Simulation summary

crystal	symmetry	system	functional	remark	result
5-layer stack of H-MoTe2 in AbA BcB AbA CaC AbA stacking	-	sites lettered from the bottom, anions in capitals	rev-vdW-DF2	not checked against measurements	VB edge position relative to E_vac on the upper side -4.973 eV; CB edge position vs. top vacuum level -4.174 eV
zinc blende GaAs	-	vacancy–S defect pair (VGa–SAs), charge 0, spin 1, about Cs symmetry, nucleus: As with 4 Ga at 2.45 to 2.47 Å, 4.07 Å from the atom with the most spin, mean of 2 alike	PBEsol on HSE06 geometries	the ground state is unsure; the isotropic part lacks core polarization; in a test radical the isotropic part was over 25% off the all-electron value	A_iso(⁷⁵As) 6.32 MHz; ⁷⁵As anisotropic hyperfine constant b (A∥ = a + 2b) 7.34 MHz
reaction Ti(CH3)2Cp2* + H* → Ti(CH3)Cp2* + CH4* on Si/Ti-terminated Ti5Si3(0001)	-	-	RPBE//rev-vdW-DF2	this method puts whole depositions too far uphill; the program warned about an electronic state; an adsorbate's ring lies on the surface, and has nearly left its metal	reaction energy with each species adsorbed separately -0.38 eV
h-BN	P63/mmc, hexagonal	Al at the B position (AlB), net spin 0 μB at charge 0 and 1 μB at charge -1	HSE06	one charge is never the lowest (negative U); one vibration describes it poorly; from an extrapolated curve; such barriers missed their lab check, and real ones can be far lower	Eb,n (classical, CC diagram, q = 0 before capture) 0.25 eV; nonradiative electron capture barrier in the Marcus approximation, charge state 0 before capture 0.23 eV; hole capture barrier from Marcus theory (initial charge state -1) 2.21 eV
non-crystalline Ga-Zn oxide of metal composition Ga:Zn = 1:5	-	Zn atom (bonded to 4 O; 3.45 Å from the defect) at interstitial H (charge +1; as a hydroxyl; nearest metals Zn at 2.4 Å, Zn at 2.5 Å, Zn at 2.5 Å, Zn at 2.6 Å and Zn at 2.6 Å)	LAK on r2SCAN geometries	such values missed their lab check; a learned potential made the glass	zinc-67 quadrupolar coupling C_Q 30.6 MHz
reaction AlH3(N(CH3)3)* → AlH3* + N(CH3)3* on Al/Ni-terminated NiAl(110) precovered with 3.0 (EtCp) per nm²	-	1.64 nm² cell	r2SCAN+rVV10//rev-vdW-DF2	the same calculation in rev-vdW-DF2 missed its lab check on clean surfaces' barriers; the layer rearranges into a higher form than its reference, and a lower one may exist; any barrier to entering the layer is left out; only an estimate, as no saddle converged	transition-state level on the energy profile, with the gas-phase reactant as zero -0.86 eV
an N vacancy with added H near the interface of Si3N4 on Si(001)	-	0.3 Å into the amorphous Si3N4 from interface 1	HSE06	one site in one model; a metastable level; the passivant doesn't stay bonded at the defect; the defect moves or rebonds away from this site; includes a wider rearrangement of the stack; this method missed its lab check	thermodynamic transition level ε(+2/+1) relative to the Si valence band maximum 1.06 eV
a free-standing (111) film of 6 cation layers cut from monoclinic (P21/c) ZrO2	-	bare, doped with 2 Al for Zr and 1 O vacancy per 49 Å² cell, dopants in the second cation layer	one-shot HSE06 on r2SCAN+rVV10 orbitals and geometries	not checked against measurements; the k-mesh can miss a band edge	ionization energy of the surface near the dopants 7.70 eV; IP (far surface) 7.86 eV; electron affinity of the surface near the dopants 2.35 eV; EEA at the face opposite the dopant side 2.51 eV; calculated energy band gap (counting any surface states) 5.35 eV